gaseous GaCl3(PH3), name: trichloro(phosphine)gallium by B2GP-PLYP-D3(BJ)//ωB97X-D3(BJ) (remark: not checked against measurements; DFT may falsely share the charge between the ion's pieces) -> adiabatic ionisation energy (cation relaxes to weakly associated fragments) 9.79 eV